SnSi5 (space group P3m1) was studied in MACE-MPA-0 (machine-learned potential), where its lowest optical phonon frequency at Γ (imaginary shown as negative) equals 73.59 1/cm. Within MACE-MPA-0 (machine-learned potential), trigonal LaY2LuO6 (space group #156) is found to have a lowest optical phonon frequency at Γ (imaginary shown as negative) of 61.61 1/cm. Within GGA-PBEsol, rhombohedral ScInN2 (space group #166) is found to have a lowest optical phonon frequency at Γ (imaginary shown as negative) of 136.0 1/cm. Within MACE-MPA-0 (machine-learned potential), trigonal ScAl3O6 (space group #164) is found to have a lowest optical phonon frequency at Γ (imaginary shown as negative) of 138.7 1/cm. Within GGA-PBE, InN ((0001) biaxial strain, ε = +1.2%) is found to have a lowest optical phonon frequency at Γ (imaginary shown as negative) of 86.14 1/cm. trigonal InGaN2 (space group #156) (+2.4% [0001]/[1-100] shear strain) was studied in GGA-PBEsol, where its lowest optical phonon frequency at Γ (imaginary shown as negative) equals 104.9 1/cm. hcp Ir was studied in PET-OMat-S (machine-learned potential), where its lowest optical phonon frequency at Γ (imaginary shown as negative) equals 108.8 1/cm. Within GGA-PBEsol, defect chalcopyrite ZnIn2Se4 ((001) biaxial strain, ε = -1%) is found to have a lowest optical phonon frequency at Γ (imaginary shown as negative) of 64.28 1/cm. Within MACE-MPA-0 (machine-learned potential), orthorhombic Zr3MoTi4Si8 (space group #25) is found to have a lowest optical phonon frequency at Γ (imaginary shown as negative) of -67.58 1/cm. GaScO3 (space group P3m1) was studied in GGA-PBEsol, where its lowest optical phonon frequency at Γ (imaginary shown as negative) equals 75.00 1/cm, its average electronic part of the relative permittivity equals 4.644, its n_∞ (orientational average) equals 2.155 and its optical anisotropy Δn (n_e − n_o) equals -0.268. Within GGA-PBE, rhombohedral KNbO3 (space group R3m) (-0.8% biaxial strain in the (0001) plane) is found to have a lowest optical phonon frequency at Γ (imaginary shown as negative) of 173.9 1/cm. B11 TiAg (space group #129) was studied in PET-MAD-S 1.6 (machine-learned potential), where its lowest optical phonon frequency at Γ (imaginary shown as negative) equals 99.25 1/cm. orthorhombic TiTaC2 (space group #59) (+4.5% [001]/[100] shear strain) was studied in PET-MAD-S 1.6 (machine-learned potential), where its lowest optical phonon frequency at Γ (imaginary shown as negative) equals 100.6 1/cm. Measurements on unstrained PbTiO3 (P4mm) find an electronic permittivity of 7 (300 K) and a refractive index of 2.6977 (at 589 nm). Within GGA-PBE, tetragonal PbTiO3 (space group P4mm) (+0.8% uniaxial strain along [001]) is found to have a lowest optical phonon frequency at Γ (imaginary shown as negative) of 94.30 1/cm, an average electronic part of the relative permittivity of 6.108, a n_∞ (orientational average) of 2.471 and an optical anisotropy Δn (n_e − n_o) of -0.061. SiC (space group R-3m) was studied in DFT-LDA, where its lowest optical phonon frequency at Γ (imaginary shown as negative) equals 193.2 1/cm. Within GGA-PBE, Sc2InAlN4 (space group C2/m) (+2.4% uniaxial strain along [100]) is found to have a lowest optical phonon frequency at Γ (imaginary shown as negative) of 128.0 1/cm. tetragonal CdBi2 (space group #98) was studied in PET-MAD-S 1.6 (machine-learned potential), where its lowest optical phonon frequency at Γ (imaginary shown as negative) equals 23.12 1/cm. Within PET-OMat-S (machine-learned potential), awaruite (FeNi3) is found to have a lowest optical phonon frequency at Γ (imaginary shown as negative) of 202.3 1/cm. Within r²SCAN, a sheet of CaH2O2 (+3% biaxial strain in its plane) is found to have a lowest optical phonon frequency at Γ (imaginary shown as negative) of 237.3 1/cm. Within PET-MAD-S 1.6 (machine-learned potential), cubic Laves phase NaAu2 (-1.5% (001) biaxial strain, out-of-plane dimension fixed) is found to have a lowest optical phonon frequency at Γ (imaginary shown as negative) of 62.83 1/cm. omega-Nb (space group P6/mmm) was studied in rev-vdW-DF2, where its lowest optical phonon frequency at Γ (imaginary shown as negative) equals -171.6 1/cm. cubic CSiO4 (space group #216) was studied in GGA-PBEsol, where its lowest optical phonon frequency at Γ (imaginary shown as negative) equals -210.2 1/cm, its average electronic part of the relative permittivity equals 2.327, its n_∞ (orientational average) equals 1.526 and its optical anisotropy Δn (n_e − n_o) equals 0.000. Zr3TiSe8 (space group Amm2) was studied in SevenNet-0 (machine-learned potential), where its lowest optical phonon frequency at Γ (imaginary shown as negative) equals 28.90 1/cm. trigonal CdHgZn2Se4 (space group #156) was studied in GGA-PBEsol, where its lowest optical phonon frequency at Γ (imaginary shown as negative) equals 20.77 1/cm. trigonal WSiC2 (space group #156) was studied in PET-OMat-S (machine-learned potential), where its lowest optical phonon frequency at Γ (imaginary shown as negative) equals 32.21 1/cm. rhombohedral Ga4Al3As7 (space group #160) was studied in GFN1-xTB (tight binding), where its lowest optical phonon frequency at Γ (imaginary shown as negative) equals 28.48 1/cm. Within PET-OMAD-S (machine-learned potential), rhombohedral LiSbS2 (space group #166) is found to have a lowest optical phonon frequency at Γ (imaginary shown as negative) of 54.88 1/cm. trigonal Nb2S3Se (space group #156) was studied in PBE+D3(BJ), where its lowest optical phonon frequency at Γ (imaginary shown as negative) equals 20.72 1/cm. MgGeN2 (space group P3m1) was studied in r²SCAN, where its lowest optical phonon frequency at Γ (imaginary shown as negative) equals 165.0 1/cm. monoclinic HfZr5N6 (space group #12) was studied in PET-MAD-S 1.6 (machine-learned potential), where its lowest optical phonon frequency at Γ (imaginary shown as negative) equals 124.2 1/cm. Within PET-OMAD-S (machine-learned potential), NbGaC2 (space group P-3m1) is found to have a lowest optical phonon frequency at Γ (imaginary shown as negative) of 88.18 1/cm. Within vdW-DF2, orthorhombic Li4Cl3Br (space group #65) (ε_[100] = -2%, uniaxial) is found to have a lowest optical phonon frequency at Γ (imaginary shown as negative) of 88.17 1/cm.